Computed values

According to PET-OMat-S+D3(BJ) (machine-learned potential), AlAuS2 (P2/c, No. 13) (+2.25% uniaxial deformation along [001]) has a volume of 18.7 Å³/atom. At the SevenNet-l3i5 (machine-learned potential) level, Na4OBrI (I4mm) shows a lowest optical phonon at the zone centre (negative if imaginary) of 55.98 cm⁻¹. According to EAM (force field), AlCuMg (Imma, No. 74) (at 5 GPa) (remark: without LO-TO splitting) has a top optical phonon of 393 cm-1. According to PET-OMAD-S (machine-learned potential), Nb3TaP3N (Cm, No. 8) has a transverse speed of sound in a polycrystal of 3.796 km/s and an elastic Debye temperature of 517.5 K. At the HSEsol level, Cu2Ni6C (Fm-3m, No. 225) (in the Ni6Zn2C lattice) shows a computed band gap of 0.00 eV. At the r²SCAN level, Al2GaLu2N5 (I-4m2, No. 119) shows a density of 6.989 g/cm³, a mean distance to the nearest neighbour of 1.997 Å, a lattice constant a of 3.326 Å, a lattice constant c of 23.35 Å and a mean distance from the Lu site to its 4 nearest neighbours of 2.159 Å. According to r²SCAN, CrCoF6 (R-3, No. 148) (remark: not the ground state) has a volume of 11.8 Å³/atom. At the r²SCAN level, Hg2Mg4Se2TeS3 (C2, No. 5) shows an energy of formation of -1.03 eV/atom.